DFT results

## rhombohedral Tb-Fe-Ni compound Tb₂Fe₁₁Ni₆ (R-3m)
GGA-PBE results
formation energy: -0.08 eV/atom

## cubic Cu-Bi compound Cu₃Bi (Fm-3m)
GGA-PBE results
formation energy: 0.34 eV/atom

## rhombohedral ordered Mg₀.₅Zn₀.₅S (R3m)
DFT-LDA results
formation energy: -1.19 eV/atom

## trigonal LaAl₂Ge₂ (lanthanum aluminum germanide) (P-3m1)
TPSS results
formation energy: -0.47 eV/atom

## monoclinic O₅SbTa (P2/m)
MS2 results
formation energy: -2.18 eV/atom

## orthorhombic Mn-Fe-Pt compound MnFePt₂ (Pmmm)
GGA-PBE results
remark: not the ground state
formation energy: -0.26 eV/atom

## tetragonal KLi₂CuO₂ (potassium lithium copper oxide) (I4mm)
MACE-MPA-0 (machine-learned potential) results
formation energy: -1.40 eV/atom

## tetragonal Sr₂PbSnO₆ (strontium lead tin oxide) (I4/m)
GGA-PBEsol results
remark: doubtful: it includes the strain energy of another functional's geometry
formation energy: -2.04 eV/atom